Simulation summary

DD-r2SCAN predicts that Br on O's site in monoclinic HfO2 (space group P21/c) (on the O site with 3 Hf neighbours at a mean 2.08 Å, net spin 0 μB at charge +5 and 1 μB at charge +4) (remark: it has rearranged away from the named sites; a lower electronic state was found; one charge is never the lowest (negative U); an unsure charge correction; such values missed their lab check) has a relaxation energy (charge +5, from the geometry of charge +4) of 1.96 eV, a Huang Rhys factor (charge +5, from the geometry of charge +4) of 32, an effective phonon energy (charge +5, along the +5/+4 configuration coordinate) of 59 meV, a relaxation energy (charge +4, from the geometry of charge +5) of 2.26 eV, a Huang Rhys factor (charge +4, from the geometry of charge +5) of 70 and an effective phonon energy (charge +4, along the +5/+4 configuration coordinate) of 30 meV.

HSE06 predicts that the Ru adatom defect in free-standing monolayer MoS2 (2H phase) (remark: such sites, shapes and spins missed their lab check) has a net spin moment (charge +1) of 3 μB, a distance from the Ru atom to its nearest neighbour, S (charge +1) of 2.36 Å, a height of the Ru atom above the sheet's outer atomic plane (charge +1) of 1.44 Å, a Bader charge of the Ru atom (charge +1) of 0.60 e, a net spin moment (charge 0) of 2 μB and a distance from the Ru atom to its nearest neighbour, S (charge 0) of 2.26 Å.

RPBE//r2SCAN+rVV10 predicts that the reaction In* + 3 F* + SiI4(g) → In vacancy + InF2I(g) + SiFI3(g) at a top In atom (originally bonded to 3 O and 3 F) on In2O3(111) (bixbyite, Ia-3, fluorinated surface, 3.4 F/nm²) (periodic surface cell, 1.78 nm² in area) (remark: r2SCAN+rVV10 missed its lab check on which materials etch) has an overall reaction energy per atom removed of 2.40 eV.

HSE06 ΔSCF on r2SCAN+rVV10 geometries gives a surface Si atom (bonded to 3 O, and to O of the adsorbate; 3.3 Å below the adsorbate-free surface's top heavy atom) beside reacted acetone (inserted into a surface Si-O bond) on a-SiO2 (4.1 F/nm²) (coverage 0.69 × 10¹⁴ cm⁻²) (remark: its lab check passed, but had no case like this; one small patch, and a learned potential made the glass; the surface is metastable, as it has a lower form; other products may be lower) a core-level Si 2p3/2 binding energy (from the vacuum level of the adsorbate-free surface, calibrated to one measured line) of 109.19 eV and a core-level Si 2p3/2 binding-energy shift (relative to the substrate's own line) of -0.38 eV.

ωB97M-V//ωB97X-D3(BJ) gives the SiClI2⁻ + Br dissociation channel of electron attachment to an isolated SiClBrI2 molecule (remark: not checked against measurements) a thermochemical threshold energy at 0 K of 0.40 eV.

LAK ΔSCF on r2SCAN geometries gives an O atom (neighbours In at 2.19 Å (which has 6 O), In at 2.20 Å (5 O), In at 2.25 Å (6 O)) in amorphous In-Ga-Zn-O (In:Ga:Zn = 10:1:1) (melt-quench model no. 4, without defects) (remark: not checked against measurements; a learned potential made the glass) a core-level O 1s binding-energy shift (relative to its element's mean in the defect-free film) of -0.17 eV.

r2SCAN+SOC predicts that Sr2Nb5O9 (space group P4/mmm) (geometry optimized at the r²SCAN level) has a ballistic conductance per area (across the (001) plane) of 0.0786 ×10¹⁵ S/m², a ballistic conductance per area (across the (100) plane) of 0.318 ×10¹⁵ S/m², a ballistic conductance per area (across the (110) plane) of 0.294 ×10¹⁵ S/m², a ballistic conductance per area (across the (101) plane) of 0.301 ×10¹⁵ S/m² and a ballistic conductance per area (across the (111) plane) of 0.287 ×10¹⁵ S/m².

r²SCAN predicts that wurtzite GaN co-doped with Ca (8.33% of cation sites) and Hf (8.33% of cation sites) ((0001) film, 0% epitaxial strain, one Ga40Ca4Hf4N48 SQS supercell) (remark: not checked against measurements) has an electromechanical coupling kt² of 3.3 %.

LDA gives a rutile TiO2 supercell (8 formula units) containing 2 interstitial Li plus 2 La substituting for Ti (lowest arrangement found, stress-free, space group Ima2, the ideal rutile cell's axes a ≤ b) (remark: not checked against measurements; the cell is polar, so this may be a frozen ferroelectric's response; undoped rutile TiO2 comes out much too soft; includes local shifts around the defects) an ionic polarization from formal charges of 30.3 μC/cm².

HSE06 gives an adatom of S on the S face on free-standing monolayer MoSSe (Janus 2H) (remark: not checked against measurements) a formation energy when neutral (from α-S) of 1.14 eV.

GGA-PBEsol gives Ag_Rh at the 1/2⟨110⟩ edge dislocation in Rh (space group Fm-3m) (dislocation with b = 1/2⟨110⟩ lying along ⟨112⟩ in the (111) slip plane, defect–image distance 9.3 Å along the line) (remark: the same calculation in r2SCAN missed its lab check in other metals) a binding energy to the dislocation (positive if they attract) of 0.53 eV.

r²SCAN gives an In atom (bonded to 6 O; 3.28 Å from the defect) at an O vacancy holding two H (charge +2; as one H on metal and a hydroxyl; the missing O was bonded to 1 In, 1 Ga and 2 Zn; nearest metals Ga at 1.8 Å, Zn at 2.1 Å, In at 2.3 Å, Zn at 2.5 Å and Zn at 3.3 Å) in amorphous InGaZnO4 quenched at 270 K/ps (remark: not checked against measurements; a learned potential made the glass; without the cell's charged background, about 0.2 eV higher per unit of positive charge; with the core hole its sign may differ) an initial-state In 1s binding-energy shift (relative to its element's mean in the defect-free film) of 0.32 eV and an initial-state In 1s binding-energy shift (relative to the same atom without the defect) of 0.18 eV.

scalar-relativistic r2SCAN predicts that a neutral O atom interacting with a neutral In atom in vacuum (best candidate found for the electronic ground state) has a highest occupied orbital energy (1.1 Å apart) of -2.93 eV, a highest occupied orbital energy (1.2 Å apart) of -4.03 eV, a highest occupied orbital energy (1.3 Å apart) of -4.92 eV, a highest occupied orbital energy (1.4 Å apart) of -5.55 eV, a highest occupied orbital energy (1.5 Å apart) of -6.00 eV and a highest occupied orbital energy (1.6 Å apart) of -6.32 eV.

optB88-vdW//rev-vdW-DF2 gives C2H4 adsorbed on Al-terminated theta-CuAl2(001) (remark: the same calculation in rev-vdW-DF2 missed its lab check) an adsorption energy (negative if bound) of -1.24 eV and a formation energy (against CH4(g) and H2(g)) of 1.08 eV.

RPBE//rev-vdW-DF2 gives the reaction Mo(CH3C(CH2)(CH3)N)((CH3)3CN)* → Mo((CH3)3CN)* + CH3C(CH2)(CH3)N* on Mo/N-terminated β-Mo2N(001) (remark: the program warned about an electronic state) an activation barrier from the adsorbed reactant of 1.70 eV.

r2SCAN+rVV10 gives acetic acid adsorbed on Si0.5Ge0.5(100), with OH on each dimer's Si and H on its Ge, on alternate sides of the row (associative (non-dissociative) adsorption at 0.82 nm⁻²) (remark: one random arrangement of the alloy; at best metastable, as a reacted form is lower in r2SCAN+rVV10) a shortest hydrogen bond (O-H···O, from the adsorbate's H to the acceptor) of 1.76 Å, a largest change in C-O bond length on adsorption of -0.034 Å, a largest change in O-H bond length on adsorption of 0.022 Å and a largest change in C-H bond length on adsorption of 0.009 Å.

ωB97M-V/SMD//B3LYP-D4 with 12 explicit outer waters gives aqueous [Sn(NH3)(H2O)5]²⁺ (pentagonal pyramidal, singlet) a total intrinsic atomic orbital charge on the outer waters of 0.45 e.

r²SCAN gives an O atom (bonded to 3 Ga; to 1 In and 2 Ga without the defect; 3.76 Å from the defect) at interstitial H (charge -1; as a hydroxyl; nearest metals Ga at 2.5 Å, In at 2.5 Å, Ga at 2.5 Å, Ga at 2.8 Å and In at 2.9 Å) in amorphous In-Ga oxide (In:Ga = 1:5) (remark: such values missed their lab check; a learned potential made the glass; metals trap two of the electrons, and in HSE06 such forms are almost never as stable as charge +1) a quadrupole coupling C_Q of ¹⁷O of 5.47 MHz and a field-gradient asymmetry η of 0.02.

PBEsol ΔSCF on r2SCAN geometries predicts that the F_O–V_O pair in beta-Ga2O3 (space group C2/m) (charge +1, on the O site with 3 Ga at 1.84 to 1.94 Å, atom: O with 4 Ga at 1.89 to 2.06 Å, 2.6 Å from the defect) (remark: such values missed their lab check) has a core-level O 1s binding-energy shift (relative to the same site in the perfect crystal) of 0.54 eV and a core-level O 1s binding-energy shift (relative to the mean over O's sites in the perfect crystal) of 0.65 eV.

DLPNO-CCSD(T)/CBS//B3LYP-D4 plus ωB97M-V/SMD solvation predicts that Si-O bond breaking by H2O in the water-solvated Si(OSiH3)F2-OSiH3 cluster model of SiO2 (associative reaction in pure water with 3 more waters included explicitly) (remark: this method missed its lab check; the change with temperature is unreliable) has a log10 of the Eyring rate per bond in s⁻¹ (80 °C, in pure water) of 2.9 and a log10 of the Eyring rate per bond in s⁻¹ (160 °C, in pure water) of 2.9.

GGA-PBEsol gives wurtzite GaN co-doped with Ca (8.33% of cation sites) and Ti (8.33% of cation sites) ((0001) film, -2% epitaxial strain, one Ga40Ca4Ti4N48 SQS supercell) (remark: not checked against measurements) a lattice constant a of 3.178 Å and a lattice constant c of 5.284 Å.

rev-vdW-DF2 gives Ru-for-Pd substitution in suspended single-layer penta-PdSe2 (remark: a lower bound, as the guest's own compounds aren't counted; not checked against measurements) a formation energy when neutral (Se-rich, with Ru from hcp Ru) of 1.65 eV and a formation energy when neutral (Pd-rich, with Ru from hcp Ru) of 2.03 eV.

B2GP-PLYP-D3(BJ)//ωB97X-D3(BJ) predicts that the SeH⁻ + F dissociation channel of electron attachment to an isolated SeHF molecule (remark: not checked against measurements) has a thermochemical threshold energy at 0 K of 1.13 eV.

r2SCAN-D4/SMD//B3LYP-D4 gives the aqueous cleavage of the Si-O bond of Si(OSiH3)3-OH (a cluster model of SiO2) by two HF (3 further explicit waters, etchant at 1 mol/L, its parts already together, associative path) (remark: this method missed its lab check) a Gibbs energy of the product complex relative to the separated reactants (25 °C) of 8.4 kJ/mol.

HSE06 (partly with r2SCAN force constants) + T-matrix and Boltzmann transport predicts that Ti on In's site in zinc-blende InAs (space group F-43m) (charge +1, no free-carrier scattering, 1e20 defects/cm³) (remark: the same calculation in r2SCAN missed its lab check on dopants that give free carriers; the defect's scattering is probably a little low) has a lattice thermal conductivity at 300 K (with only the defect's force-constant change) of 18.5 W/(m K).

rev-vdW-DF2//PBE0-D3(BJ) predicts that the gas-phase reaction Al(CH3CH(CH2)CH3)2(Me-amd) → Al(CH3CH(CH2)CH2)(Me-amd) + CH3CH(CH3)CH3 (Me-amd: N,N'-dimethylacetamidinate) (remark: the same calculation in ωB97M-V missed its lab check on main-group barriers) has an activation enthalpy at 298 K (one step) of 217.6 kJ/mol.

ωB97X-D3(BJ) gives gaseous H2CS⁻ (doublet, anion of: thioformaldehyde) a C-S distance of 1.703 Å, a C-H distance (center to ligand) of 1.089 Å, a H-C-H angle of 117 degrees and a H-C-S angle of 122 degrees.

binary-encounter-Bethe (BEB) theory on Hartree-Fock orbitals with an ωB97M-V threshold gives gaseous AsI3 (name: arsenic triiodide) (remark: not checked against measurements) a total electron-impact ionization cross section at 10 eV of 0.236 Å², a total electron-impact ionization cross section at 12 eV of 2.18 Å², a total electron-impact ionization cross section at 15 eV of 5.94 Å², a total electron-impact ionization cross section at 20 eV of 11.0 Å², a total electron-impact ionization cross section at 30 eV of 16.3 Å² and a total electron-impact ionization cross section at 50 eV of 19.2 Å².

RPBE//r2SCAN+rVV10 predicts that the reaction Si-H* + SiH3(NiPr2) → Si-SiH3* + HNiPr2 (ligand exchange on a hydrogen-ended surface) on Si(111), with one H on each top Si atom (1.15 nm² cell) (remark: not checked against measurements; a lower path may exist) has an activation barrier (from the adsorbed state) of 1.30 eV, a transition-state energy (relative to the separated reactants) of 1.65 eV, a reverse barrier (from the adsorbed products) of 1.35 eV and an overall barrier (largest rise from any state to a later one, desorption included) of 1.66 eV.

HSE06 ΔSCF on r2SCAN+rVV10 geometries predicts that a surface F atom (bonded to 3 Al; 2.3 Å below the surface's top heavy atom; one of 7 alike) of fluorinated α-Al2O3(0001), with 5.1 terminal F and 5.1 bridging F per nm² (remark: its lab check passed, but had no case like this) has a core-level F 1s binding energy (from the vacuum level, calibrated to one measured line) of 695.47 eV.

HSE06 predicts that Au_Si in beta-Si3N4 (charge +1, spin 1, about C1 symmetry, nucleus: N with 2 Si at 1.76 to 1.77 Å and 1 Au at 1.94 Å, with the most spin) has an isotropic ¹⁴N hyperfine coupling a of 20.8 MHz, an axial ¹⁴N hyperfine coupling b (A∥ = a + 2b) of 13.3 MHz, a net spin on the atom (in its Voronoi cell) of 0.561 electrons, a net s spin on the atom (in its PAW sphere) of 0.021 electrons and a net p spin on the atom (in its PAW sphere) of 0.393 electrons.

rev-vdW-DF2 gives the reaction P2* → 2 P* on Si-terminated C54-TiSi2(111) (remark: this method missed its lab check) an activation barrier from the adsorbed reactant of 0.39 eV.